Q: What does DFT (r2SCAN) give for an O atom (bonded to 2 Ga and 1 Zn; to 2 Ga and 2 Zn without the defect; 2.68 Å from the defect) at an O vacancy (charge +2; the missing O was bonded to 1 In and 2 Ga; nearest metals Ga at 1.9 Å, Ga at 2.2 Å, In at 2.3 Å, Zn at 2.8 Å and Zn at 2.9 Å) in amorphous InGaZnO4 (remark: not checked against measurements; a learned potential made the glass; without the cell's charged background, about 0.2 eV higher per unit of positive charge; with the core hole its sign may differ)?
A: The initial-state O 1s core-level shift (CLS) from the mean O binding energy in the defect-free film is -0.28 eV and the initial-state contribution to the O 1s binding energy shift, referenced to the same atom with no defect present is -0.18 eV.